Simulation summary

Hg4Se3Te (P3m1) by DFT-LDA -> formation energy -0.17 eV per atom
GeReSe4 (P3m1), at 0.5 GPa by r²SCAN+rVV10 -> density of states within about 0.2 eV of the Fermi level 0.572 states/eV per atom, spin polarisation near the Fermi level 58.13 %, largest spin moment on one atom 0.882 μB
Ga5AlP6 (Cm), -1% uniaxial strain along [010] by GGA-PBE -> volume 20.7 Å³ per atom
TiTa2NbN4 (P2/m), at 6 GPa by GGA-PBE -> volume 10.3 Å³ per atom
L12 FePt3 by r²SCAN (remark: not the ground state) -> density of states within about 0.2 eV of the Fermi level 0.739 states/eV per atom, mean Fermi velocity 4.334 10⁵ m/s, spin polarisation near the Fermi level -24.55 %, largest spin moment on one atom 3.478 μB [experiment: ordered moment 3.3 μB (Cu3Au type, for Fe, atomically ordered, neutron diffraction)]
Mg3Zn3W2N8 (Pm), +1.5% biaxial strain in the (001) plane by GGA-PBE -> hole mass (harmonic mean over directions) 1.353 m_e
Cd2Zn5O7 (R3m) by MACE-MPA-0 (machine-learned potential) (remark: without LO-TO splitting) -> highest zone-center phonon frequency 547 cm⁻¹
WMoRu2Co4 (Amm2), +2% biaxial strain in the (001) plane by GGA-PBEsol -> longest distance from Co to its first shell of neighbours 2.672 Å, strain normal to the (001) plane -1.347 %